{"compound": "freestanding (011)-oriented monoclinic Hf₀.₅Zr₀.₅O₂ (P21/c) thin film with a thickness of 8 cation layers", "system": "Hf and Zr in alternate planes, with 1 × (O added as a peroxide) on each face per 38 Å² cell", "method": "HSE06 on r2SCAN+rVV10 geometries", "remark": "not checked against measurements", "surface energy (mean of both faces, relative to the crystal and free O2 at 0 K) [J/m2]": 1.64, "energy relative to the bulk monoclinic (P21/c) phase and free O2 at 0 K [meV per cation]": 480.7, "energy change from the bare film (per O added as a peroxide, taking up O2, negative if favorable) [eV]": 0.222, "magnitude of the difference between its faces' vacuum levels [eV]": 0.17, "change in ionisation energy from the bare film (from the bulk band edge, mean of both faces) [eV]": 1.31}